First-principles data

Within r²SCAN molecular dynamics, the recoil ejection of Cu from the surface of pristine copper (100) surface (cell 1.01 nm², 0 K, top Cu atom (the highest in the slab, 8 Cu-Cu bonds to the surface) recoiling with 6.872 eV at 25° from the outward normal, azimuth random and open, single trajectory) (remark: may be off, as the trajectory didn't conserve energy well) is found to have a restoring force on the copper atom at t = 117.27 fs of 1.08 eV/Å, a restoring force on the copper atom at t = 146.77 fs of 0.47 eV/Å and a restoring force on the copper atom at t = 177.78 fs of 0.25 eV/Å.